{"compound": "(100)-oriented LaAg2Al2 surface", "space_group": "P4/nmm, tetragonal", "system": "11.0 Å thick layer", "method": "DFT-HSE06", "electronic density of states near the Fermi level (within about 0.2 eV) [states/eV per atom]": 0.556}